DFT results

Q: What does PBEsol give for MgTiPt2 (space group Fm-3m)?
A: The mass density is 12.46 g/cm3 and the DOS at the Fermi level is 0.69 per eV per atom.

Task: estimate the r2SCAN result for AgLuS2 (space group I41md).
Answer: mass density 6.85 g/cm3, decomposition energy ΔEd (compound minus competing phases) 22 meV atom⁻¹ and atomisation energy per atom 4.77 eV atom⁻¹

Q: What does r²SCAN+rVV10 give for As2BrHg4I (space group Pmma)?
A: The mass density is 7.54 g/cm3 and the atomisation energy per atom is 1.69 eV atom⁻¹.

Task: estimate the r2SCAN result for BaIn2Mg3 (space group P6/mmm).
Answer: mass density 4.24 g/cm3, atomisation energy per atom 2.27 eV atom⁻¹ and DOS at the Fermi level 0.448 per eV per atom

Task: estimate the r²SCAN+D3 result for 2H-LiNbS2 (space group P63/mmc).
Answer: mass density 4.40 g/cm3 and decomposition energy ΔEd (compound minus competing phases) -71 meV atom⁻¹

Q: What does r2SCAN give for Li2O4U (space group C2/m)?
A: The mass density is 6.26 g/cm3, the decomposition energy ΔEd (compound minus competing phases) is 31 meV atom⁻¹ and the atomisation energy per atom is 5.74 eV atom⁻¹.

Task: estimate the r2SCAN result for Al2GaLi4Zn (space group P-4m2).
Answer: mass density 3.03 g/cm3, decomposition energy ΔEd (compound minus competing phases) 1 meV atom⁻¹, atomisation energy per atom 2.51 eV atom⁻¹ and DOS at the Fermi level 0.16 per eV per atom

Task: estimate the r2SCAN result for AgCsK (space group Cmcm).
Answer: mass density 2.44 g/cm3, atomisation energy per atom 1.34 eV atom⁻¹ and DOS at the Fermi level 0.746 per eV per atom

Q: What does r2SCAN give for SrPtGe (space group P213)?
A: The mass density is 8.11 g/cm3, the decomposition energy ΔEd (compound minus competing phases) is -95 meV atom⁻¹, the atomisation energy per atom is 4.78 eV atom⁻¹ and the DOS at the Fermi level is 0.18 per eV per atom.

Task: estimate the r2SCAN result for GeLa3Tl4 (space group I4/mcm).
Answer: mass density 9.29 g/cm3, decomposition energy ΔEd (compound minus competing phases) 5 meV atom⁻¹, atomisation energy per atom 3.62 eV atom⁻¹ and DOS at the Fermi level 0.47 per eV per atom

Q: What does r²SCAN+rVV10 give for Na3As-type Li3P?
A: The mass density is 1.48 g/cm3, the decomposition energy ΔEd (compound minus competing phases) is -111 meV atom⁻¹ and the atomisation energy per atom is 2.89 eV atom⁻¹.
When Li3P (P63/mmc) is measured, the density is 1.43 g/cm³ (Na3As type, 298 K).

Task: estimate the r2SCAN result for B2 MgY.
Answer: mass density 3.39 g/cm3, decomposition energy ΔEd (compound minus competing phases) -25 meV atom⁻¹, atomisation energy per atom 3.03 eV atom⁻¹ and DOS at the Fermi level 1.20 per eV per atom

Task: estimate the r2SCAN result for FeGeW (space group F-43m).
Answer: mass density 11.88 g/cm3, decomposition energy ΔEd (compound minus competing phases) 75 meV atom⁻¹ and atomisation energy per atom 5.46 eV atom⁻¹

Task: estimate the r²SCAN+rVV10 result for Cu3I4In3Te4 (space group P-4).
Answer: mass density 5.55 g/cm3, decomposition energy ΔEd (compound minus competing phases) 9 meV atom⁻¹ and atomisation energy per atom 2.98 eV atom⁻¹

Q: What does r2SCAN give for AlPS3Zn3 (space group R3m)?
A: The mass density is 3.67 g/cm3, the decomposition energy ΔEd (compound minus competing phases) is 16 meV atom⁻¹ and the atomisation energy per atom is 3.44 eV atom⁻¹.

Q: What does r²SCAN+rVV10 give for O5Po2Rb2 (space group I-4m2)?
A: The mass density is 6.17 g/cm3 and the atomisation energy per atom is 3.58 eV atom⁻¹.

Task: estimate the r2SCAN result for NaO6Te2 (space group C2/m).
Answer: mass density 4.47 g/cm3, decomposition energy ΔEd (compound minus competing phases) 57 meV atom⁻¹ and atomisation energy per atom 3.69 eV atom⁻¹

Task: estimate the r²SCAN+rVV10 result for BiBr (space group C2/m).
Answer: mass density 6.94 g/cm3, decomposition energy ΔEd (compound minus competing phases) 15 meV atom⁻¹ and atomisation energy per atom 2.54 eV atom⁻¹

Task: estimate the r²SCAN+rVV10 result for Ga3IrS3 (space group Cm).
Answer: mass density 6.54 g/cm3, decomposition energy ΔEd (compound minus competing phases) -29 meV atom⁻¹ and atomisation energy per atom 4.44 eV atom⁻¹

Q: What does r2SCAN give for CuLuS2 (space group P3m1)?
A: The mass density is 6.49 g/cm3, the decomposition energy ΔEd (compound minus competing phases) is -19 meV atom⁻¹ and the atomisation energy per atom is 5.09 eV atom⁻¹.

Task: estimate the r2SCAN result for LaPd3Si2 (space group P6/mmm).
Answer: mass density 8.02 g/cm3, decomposition energy ΔEd (compound minus competing phases) 147 meV atom⁻¹, atomisation energy per atom 5.02 eV atom⁻¹ and DOS at the Fermi level 0.87 per eV per atom

Q: What does r²SCAN+rVV10 give for CaCl4Hg (space group Pc)?
A: The mass density is 4.19 g/cm3, the decomposition energy ΔEd (compound minus competing phases) is 38 meV atom⁻¹ and the atomisation energy per atom is 3.16 eV atom⁻¹.

Task: estimate the r2SCAN result for CaSn3 (space group Pm-3m).
Answer: mass density 6.18 g/cm3, decomposition energy ΔEd (compound minus competing phases) 53 meV atom⁻¹, atomisation energy per atom 3.32 eV atom⁻¹ and DOS at the Fermi level 0.24 per eV per atom
Experimentally, it has a density of 5.989 g/cm³ (298 K).

Task: estimate the r2SCAN result for Os4Ta (space group I4/m).
Answer: mass density 21.07 g/cm3, decomposition energy ΔEd (compound minus competing phases) 112 meV atom⁻¹, atomisation energy per atom 8.13 eV atom⁻¹ and DOS at the Fermi level 0.74 per eV per atom